{"formula": "Cl2/Ru(0001), clean surface", "case": "coverage 0.99 per nm², reacted: split into 2 × Cl (on Ru), 1 Cl-Cl bond opened", "xc": "RPBE", "remark": "the same calculation in r2SCAN+rVV10 missed its lab check", "reactive adsorption energy from the gas (negative if exothermic) [eV]": -4.26}
{"formula": "aqueous conversion of [Cd(C5H7O2)(H2O)5]⁺ (pentagonal bipyramidal, singlet, ligand bound by 2 carbonyl O) to [Cd(C5H7O2)(H2O)4]⁺ (octahedral, singlet, ligand bound by 2 carbonyl O)", "case": "balanced by liquid water; ligand, in any protonation state: acetylacetonate", "xc": "PBE0-D3(BJ)/SMD//B3LYP-D4 with no outer waters", "remark": "not checked against measurements", "standard Gibbs energy change at 25 °C [kJ/mol]": -23.8}
{"formula": "CsHgBr3", "sg": "Pm-3m", "case": "r2SCAN-relaxed structure", "xc": "DFT-r2SCAN", "remark": "without dispersion, so weakly bound layers or chains may lie too far apart", "product ρλ of resistivity and mean free path (constant mean free path) [×10⁻¹⁶ Ω m²]": 137}
{"formula": "an adlayer of tmeda on Ni-terminated δ-Ni2Si(100) (axes b < a < c)", "case": "1.05 nm² cell, tmeda: tetramethylethylenediamine", "xc": "RPBE//rev-vdW-DF2", "remark": "not checked against measurements", "mean adsorption energy per adsorbate (negative if bound) (1.0 per nm²) [eV]": -0.77, "mean adsorption energy per adsorbate (negative if bound) (1.9 per nm²) [eV]": -0.06, "mean adsorption energy per adsorbate (negative if bound) (2.9 per nm²) [eV]": 0.45}
{"formula": "amorphous 1:1:2 indium-gallium-zinc oxide", "case": "O atom (neighbours Zn at 1.90 Å (which has 4 O), In at 2.10 Å (6 O), In at 2.21 Å (6 O)), sample 1, generated by quenching, no defect introduced, smeared by 1 eV, energy axis anchored to the peak position measured for ZnO", "xc": "r2SCAN with a full core hole", "remark": "such values missed their lab check; a learned potential made the glass", "onset of the O K-edge absorption (where the cross-section reaches 0.25 Mb) [eV]": 531.17, "centroid of the O K-edge absorption (over 528 to 548 eV) [eV]": 538.16, "peak energy of the O K-edge absorption (1st of 2 peaks) [eV]": 533.1, "peak energy of the O K-edge absorption (2nd of 2 peaks) [eV]": 538.0}
{"formula": "HF-promoted cleavage of the Si–F bond by H2O in aqueous Si(OSiH3)2(OH)–F (a model cluster for fluorinated SiO2)", "case": "microsolvated by 3 extra waters, 1 mol/L etchant, associative route", "xc": "r2SCAN-D4/SMD//B3LYP-D4", "remark": "this method missed its lab check; the change with temperature is unreliable", "log10 of the Eyring rate per bond in s⁻¹ (80 °C, 1 mol/L of etchant)": 1.0}
{"formula": "polar Pca2_1 Hf0.5Zr0.5O2(001) slab between the (111) faces of two palladium electrodes shorted together", "case": "cation-ordered monodomain film of 8 cation layers, fcc Pd electrodes strained to the film lattice, sharp interfaces, P relative to cubic fluorite, layer index increasing along P", "xc": "r2SCAN+rVV10", "remark": "not checked against measurements; the electrode is strained by up to 5.4%", "out-of-plane polar cation-anion offset in cation plane 2 [Å]": 0.31, "out-of-plane polar cation-anion offset in cation plane 3 [Å]": 0.32, "out-of-plane polar cation-anion offset in cation plane 4 [Å]": 0.32, "out-of-plane polar cation-anion offset in cation plane 5 [Å]": 0.32, "out-of-plane polar cation-anion offset in cation plane 6 [Å]": 0.33, "out-of-plane polar cation-anion offset in cation plane 7 [Å]": 0.35}
{"formula": "YAu2Si2", "sg": "I4/mmm", "case": "r2SCAN structure", "xc": "LAK + Boltzmann transport with a constant mean free path", "remark": "the same calculation in r2SCAN missed its lab check", "ordinary weak-field Hall coefficient at 295 K (negative if electron-like) (field along a) [×10⁻¹⁰ m³/C]": 4.33, "ordinary weak-field Hall coefficient at 295 K (negative if electron-like) (field along c) [×10⁻¹⁰ m³/C]": 2.53, "ordinary weak-field Hall coefficient at 295 K (negative if electron-like) (averaged over directions) [×10⁻¹⁰ m³/C]": 3.73}